| Crystal | Space group | Case | Functional | Bulk modulus B0 [GPa] |
|---|---|---|---|---|
| ThSe2 | P-62m | - | r²SCAN+rVV10 | 94 |
| Na₃Se₄Ta | #4 | - | r²SCAN+rVV10 | 17 |
| CaOs2B2 | Fddd | - | r2SCAN | 181 |
| CaMgAu | Pnma | - | PBE | 49 |
| CuLuMg | #189 | spin-unpolarized | r2SCAN | 69 |
| cubic cesium cadmium chloride | #221 | - | r2SCAN | 36 |
| brannerite-type MnV2O6 | C2/m | - | r²SCAN+rVV10 | 105 |
| GdMgAu2 | P4/mmm | - | PBE | 77 |
| Al₃Ni₂Tm | #191 | - | PBE | 117 |
| Cl₆Cs₂LiSc | #164 | - | r²SCAN+rVV10 | 19 |
| Ca₃Ir₂Si₄Zn₂ | #71 | - | r2SCAN | 100 |
| As₂Os₃P₄ | #10 | - | r2SCAN | 207 |
| B₂HfNi | #62 | - | r2SCAN | 244 |
| LiPbY | #186 | - | r2SCAN | 53 |
| BiPbTh | #129 | - | r²SCAN+rVV10 | 70 |
| AgSbSr₂ | #225 | - | r²SCAN+rVV10 | 38 |
| Tl2PbSnF6 | P1 | - | r²SCAN+rVV10 | 26 |
| MoTc2N2 | R3m | - | r2SCAN | 352 |
| Pb2BrClF2 | P21/m | - | r2SCAN | 46 |
| Ge₂N₂O | #36 | - | r2SCAN | 85 |
| cuprite-type silver oxide | - | - | PBE | 70 |
| Ni₃PtSi₂ | #189 | spin-unpolarized | r2SCAN | 216 |
| emplectite BiCuS₂ | - | - | r2SCAN | 55 |
| C₁₆Cl₆PtRb₄ | #8 | - | r²SCAN+rVV10 | 58 |
| Hg₂O₃ScTl₃ | #11 | - | r²SCAN+rVV10 | 28 |
| As₂BaKZn₂ | #194 | - | r2SCAN | 39 |
| thallium hafnium chloride | #225 | - | r²SCAN+rVV10 | 23 |
| Pr2Fe3Co6Si9 | I4/mmm | - | r2SCAN | 174 |
| AgAu₂Bi₂K₃ | #12 | - | r²SCAN+rVV10 | 16 |
| TaZn₃ | #221 | - | r2SCAN | 146 |
| GeNaZn | #194 | - | r2SCAN | 36 |
| SnSb3 | R-3m | - | r2SCAN | 31 |